Computed values

We ran r²SCAN+rVV10 on Y6C2Bi3 (space group I4/mmm) and found that its volume is 26 Å³ per atom.